Computed values

We ran HSE06 on Ni2Mo3Nb3 [P4mm] and found that its min. optical phonon freq. at Γ (imag. as negative) is 122.4 cm^-1.
We ran vdW-DF-C09 on ZnNbF6 [Fm-3m] and found that its min. optical phonon freq. at Γ (imag. as negative) is -65.33 cm^-1.
When SnCa3F2 [Cmcm] is calculated with SevenNet-l3i5 (machine-learned potential), the min. optical phonon freq. at Γ (imag. as negative) is 51.75 cm^-1.
When HgSn2Pb3S6 [C2/m] is calculated with HSE06, the min. optical phonon freq. at Γ (imag. as negative) is -57.21 cm^-1.
We ran PET-OMat-S (machine-learned potential) on MnFe6Ni7 [P4/mmm] and found that its min. optical phonon freq. at Γ (imag. as negative) is 49.63 cm^-1.
We ran GGA-PBEsol on Al6CuNi2 [Immm] and found that its min. optical phonon freq. at Γ (imag. as negative) is 139.8 cm^-1.
When C4H6I2N2Zn [Cmcm] is calculated with r²SCAN+D3(BJ), the min. optical phonon freq. at Γ (imag. as negative) is -157.3 cm^-1.
When PtCo2Nb [P4/mmm] is calculated with SevenNet-0 (machine-learned potential), the min. optical phonon freq. at Γ (imag. as negative) is 59.76 cm^-1.